Computed values

Compound; Space group; Theory; Remark; Result
tetragonal YbNi2P2; I4/mmm, No. 139; r2SCAN; -; band center ε_3p − EF of occupied P states -5.16 eV
Er2MgSe4 spinel; -; r2SCAN+rVV10; -; energy separation between the two highest valence bands 0.00 eV
Ba2MgPt3Ge4; P-4m2; r2SCAN; -; "absolute value of eQV_zz/h at the magnesium nucleus 0.802 MHz; highest Mg NQR frequency 0.240 MHz"
CrFe3Ir12; P4/mmm; r2SCAN + SOC; -; "chromium orbital moment m_orb for S ∥ c 0.059 Bohr magnetons; orbital moment of Cr for a-axis magnetisation 0.036 Bohr magnetons"
tetragonal BaAuGa3; I4mm, No. 107; r2SCAN; -; density of states at the Fermi level with spin-orbit coupling 0.40 per eV per atom
monoclinic In2GaAlS6; C2/c, No. 15; r2SCAN; -; "E above hull 56 meV per atom; cohesive energy 3.75 eV atom⁻¹; ρ 3.73 g/cc"
orthorhombic Hf2AgZn3; Fmmm, No. 69; r2SCAN; -; "unscreened plasma energy of the conduction electrons 4.84 eV; lowest unscreened intraband plasma energy over electric-field directions 3.57 eV; lowest-energy plasmon 3.87 eV; photon-energy span of the clear window above the plasmon 0.00 eV; −ε′/ε″ (633 nm) 0.27; solar absorptance of an opaque sample 43 %"
trigonal RbLaPuBr6; P-31c, No. 163; r2SCAN+rVV10; -; "E above hull 74 meV per atom; cohesive energy 3.98 eV atom⁻¹; ρ 4.38 g/cc; formation energy with SOC -1.980 eV atom⁻¹"
Sc2Ir2Ga3Ge; Cm; r2SCAN; -; "lightness (L*) 76; redness (a*) 6; CIELAB b* 3; C* (CIELAB color) 7"
triclinic C10H8MnN14; P-1, No. 2; r2SCAN+rVV10; -; "H 1s orbital occupancy per atom 0.6; DOS-weighted average of E − E_VBM over occupied H 1s states -7.22 eV"
monoclinic Cs2TlSbBr6; P2_1/c, No. 14; r2SCAN+rVV10 shifted to the HSE06 gap; -; "calculated blueshift of the absorption onset from the bandgap 0.07 eV; E_onset (direct absorption, α = 10/μm) 2.71 eV; direct-transition absorption coefficient α(589 nm) 1.9 per μm; ideal PCE at 0.5 μm absorber thickness (direct transitions only) 21.3 %"
rhombohedral InNbO3; R-3, No. 148; r2SCAN; -; "m* of holes parallel to the (001) plane 0.50 m_e; hole effective mass along [001] 0.82 m_e"
monoclinic Cr2TiTe4; C2/m, No. 12; r2SCAN+rVV10; -; "magnitude of the spin contribution to the chromium magnetic moment in the presence of SOC 3.39 Bohr magnetons; magnitude of the spin contribution to the titanium magnetic moment in the presence of SOC 1.17 Bohr magnetons; magnitude of the spin contribution to the tellurium magnetic moment in the presence of SOC 0.15 Bohr magnetons; net spin moment with SOC 8.04 μB per formula unit"
mullite-type PrMn2O5; -; r2SCAN+U; "4f levels left out; 4f moments left out"; "bandgap pressure coefficient αP 3.8 meV/GPa; calculated volume deformation potential of the band gap aV -0.61 eV; calculated dE_g^dir/d ln V -0.62 eV; logarithmic derivative of the magnetic moment with respect to volume 0.33; incompressibility K 161 GPa"
tetragonal SmRu2Ge2; I4/mmm, No. 139; r2SCAN; -; "elastic tensor component C11 236 GPa; elastic tensor component C12 109 GPa; elastic tensor component C13 93.7 GPa; elastic tensor component C33 208 GPa; elastic tensor component C44 63.9 GPa; elastic tensor component C66 94.4 GPa"
tetragonal YCu2Sb2O4S2; I4/mmm, No. 139; r2SCAN+rVV10; -; "⟨q_Bader⟩(Y) 2.27 e; ⟨q_Bader⟩(Cu) 0.55 e; ⟨q_Bader⟩(Sb) 1.91 e; ⟨q_Bader⟩(O) -1.36 e; ⟨q_Bader⟩(S) -0.87 e"